First-principles data

Crystal  Space group  Functional  Result
Ba2MgGa2  Immm, orthorhombic  DFT (r2SCAN)  average QTAIM atomic volume of Ba 33.5 Å³; average QTAIM atomic volume of Mg 12.2 Å³; average QTAIM atomic volume of Ga 44.4 Å³
CoSO4  Pnma  r²SCAN+U  average QTAIM atomic volume of Co 9.6 Å³; average QTAIM atomic volume of S 3.4 Å³; average QTAIM atomic volume of O 13.8 Å³
YMn4Al8  I4/mmm, tetragonal  DFT (r2SCAN)  average QTAIM atomic volume of Y 15.4 Å³; average QTAIM atomic volume of Mn 18.5 Å³; average QTAIM atomic volume of Al 14.0 Å³
MgGa2Al6  C2/m  DFT (r2SCAN)  average QTAIM atomic volume of Mg 5.9 Å³; average QTAIM atomic volume of Ga 21.8 Å³; average QTAIM atomic volume of Al 16.8 Å³
Y2Pt4GaGe3  P-4m2, tetragonal  DFT (r2SCAN)  average QTAIM atomic volume of Y 15.6 Å³; average QTAIM atomic volume of Pt 23.2 Å³; average QTAIM atomic volume of Ga 13.5 Å³; average QTAIM atomic volume of Ge 15.3 Å³
Bi2Nb3Se6  P6_3/mcm, hexagonal  r²SCAN+rVV10  average QTAIM atomic volume of Bi 38.8 Å³; average QTAIM atomic volume of Nb 14.0 Å³; average QTAIM atomic volume of Se 26.4 Å³
Ba2GaSnN  P21/m  r²SCAN+rVV10  average QTAIM atomic volume of Ba 29.1 Å³; average QTAIM atomic volume of Ga 21.6 Å³; average QTAIM atomic volume of Sn 45.6 Å³; average QTAIM atomic volume of N 19.7 Å³
C17H19NO2S  Cc, monoclinic  r²SCAN+rVV10  average QTAIM atomic volume of C 9.7 Å³; average QTAIM atomic volume of H 6.1 Å³; average QTAIM atomic volume of O 18.3 Å³; average QTAIM atomic volume of N 10.7 Å³; average QTAIM atomic volume of S 25.5 Å³
Sr10In2N3  C2/m, monoclinic  r²SCAN+rVV10  average QTAIM atomic volume of Sr 24.8 Å³; average QTAIM atomic volume of In 71.4 Å³; average QTAIM atomic volume of N 23.0 Å³
α-quartz GeO2  -  DFT (r2SCAN)  average QTAIM atomic volume of Ge 7.7 Å³; average QTAIM atomic volume of O 16.6 Å³
Y2FeIr4Si3  P-4m2, tetragonal  DFT (r2SCAN)  average QTAIM atomic volume of Y 14.3 Å³; average QTAIM atomic volume of Fe 11.5 Å³; average QTAIM atomic volume of Ir 23.5 Å³; average QTAIM atomic volume of Si 10.6 Å³
Sc2MgO  R-3m, rhombohedral  DFT (r2SCAN)  average QTAIM atomic volume of Sc 13.8 Å³; average QTAIM atomic volume of Mg 15.1 Å³; average QTAIM atomic volume of O 12.3 Å³